Computed values

Within r²SCAN, a neutral I vacancy (site 1 of 2) in KNa2YI6 [R3] (30-atom cell) is found to have a theoretical maximum gap around the Fermi energy of 3.295 eV and a theoretical energy gap between occupied and unoccupied states of 0.078 eV.
Within TASK, Cu_Ge in GeSb2Te4 [R3m, #160] (1-in-4 replacement) is found to have a theoretical maximum gap around the Fermi energy of 0.481 eV and a theoretical energy gap between occupied and unoccupied states of 0.000 eV.
Pb3HfZr2O9 [P3m1, #156] was studied in DSH, where its theoretical maximum gap around the Fermi energy equals 4.705 eV and its theoretical energy gap between occupied and unoccupied states equals 4.705 eV.
Within DSH, Nb_Si in orthorhombic BeSiN2 [Pna2_1, #33] (1-in-8 replacement) (remark: doubtful) is found to have a theoretical maximum gap around the Fermi energy of 2.858 eV.
BaSr3S4 [Cmmm, #65] was studied in r2SCAN+SOC, where its theoretical maximum gap around the Fermi energy equals 2.735 eV and its theoretical energy gap between occupied and unoccupied states equals 2.735 eV.
Within HSE06+D3(BJ), HfPtS2Se2 [P3m1, #156] is found to have a theoretical maximum gap around the Fermi energy of 0.516 eV and a theoretical energy gap between occupied and unoccupied states of 0.516 eV.
Within r²SCAN, In4Al3AsSb6 [Cm] is found to have a theoretical maximum gap around the Fermi energy of 0.691 eV and a theoretical energy gap between occupied and unoccupied states of 0.691 eV.
Within HSE06, Al3PSb2 [P3m1, #156] is found to have a theoretical maximum gap around the Fermi energy of 0.970 eV and a theoretical energy gap between occupied and unoccupied states of 0.970 eV.
Within DD-r2SCANH, Bi_Se in MgCd2S2Se [Imm2, #44] (1-in-5 replacement) is found to have a theoretical maximum gap around the Fermi energy of 1.588 eV, a theoretical energy gap between occupied and unoccupied states of 1.588 eV, a cell spin magnetic moment of 1 μB and a largest single-site spin moment (m_max) of 0.317 μB.
Within PBEsol, neutral V_Zn in ZnN6 [P1, #1] (28-atom simulation cell) (remark: doubtful: it relaxed to a cell whose proportions differ from the given one's by over 8%) is found to have a theoretical maximum gap around the Fermi energy of 3.215 eV and a theoretical energy gap between occupied and unoccupied states of 0.113 eV.
Within HSE06, a neutral Se-on-S antisite (site 3 of 5) in Pb7S5SeTe [Cm] (42-atom cell) is found to have a theoretical maximum gap around the Fermi energy of 0.833 eV and a theoretical energy gap between occupied and unoccupied states of 0.833 eV.
Within HSE06, In7GaP8 [Cm, #8] is found to have a theoretical maximum gap around the Fermi energy of 1.419 eV and a theoretical energy gap between occupied and unoccupied states of 1.419 eV.